DFT results

## N on C's site near the interface of nitrided SiO2 on the polar faces of 4H-SiC, 1.4 Å into the 4H-SiC from interface 1, the Si face, (0001), of 4H-SiC against nitrided SiO2
r2SCAN results
remark: one site in one model; shallow levels aren't counted
charge state stable throughout the bandgap of 4H-SiC: 1 e